Computed values

According to DFT-r2SCAN, Mg4NbRh5 [P4/mmm] has an average Mg Bader charge of 1.58 e, an average Nb Bader charge of 1.36 e and an average Rh Bader charge of -1.54 e.
At the DFT-r2SCAN level, Sc3Ni7P4 [C2/m] shows an average Sc Bader charge of 1.61 e, an average Ni Bader charge of -0.15 e and an average P Bader charge of -0.95 e.
According to DFT-r2SCAN, Y₄Rh₉Si₅ [#166] has an average Y Bader charge of 1.73 e, an average Rh Bader charge of -1.06 e and an average Si Bader charge of 0.53 e.
According to DFT-r2SCAN, SrAg₄Ga₂ [#136] has an average Sr Bader charge of 1.37 e, an average Ag Bader charge of -0.32 e and an average Ga Bader charge of -0.04 e.
At the DFT-r2SCAN level, Cu9Ga2Ge [P4/mmm] shows an average Cu Bader charge of -0.04 e, an average Ga Bader charge of 0.24 e and an average Ge Bader charge of -0.12 e.
According to r2SCAN+U, Ba₃ScU₂O₉ [#8] has an average Ba Bader charge of 1.58 e, an average Sc Bader charge of 2.10 e, an average U Bader charge of 2.63 e and an average O Bader charge of -1.35 e.
According to DFT-r2SCAN, La₄FeIn [#71] has an average La Bader charge of 0.78 e, an average Fe Bader charge of -1.30 e and an average In Bader charge of -1.82 e.
At the DFT-r2SCAN level, RhSiTe [#14] shows an average Rh Bader charge of -0.70 e, an average Si Bader charge of 0.81 e and an average Te Bader charge of -0.11 e.
At the DFT-r2SCAN level, Mg₂Pd₃Si [#166] shows an average Mg Bader charge of 1.59 e, an average Pd Bader charge of -1.16 e and an average Si Bader charge of 0.29 e.
At the DFT-r2SCAN level, Hf₄SiC₂As [#187] shows an average Hf Bader charge of 1.78 e, an average Si Bader charge of -1.25 e, an average C Bader charge of -2.21 e and an average As Bader charge of -1.44 e.
According to DFT-r2SCAN, CrPtZn₂ [#225] has an average Cr Bader charge of 0.79 e, an average Pt Bader charge of -1.34 e and an average Zn Bader charge of 0.28 e.
According to DFT-r2SCAN, Ba₂Sr₃Mg₄ [#164] has an average Ba Bader charge of 0.84 e, an average Sr Bader charge of 1.05 e and an average Mg Bader charge of -1.21 e.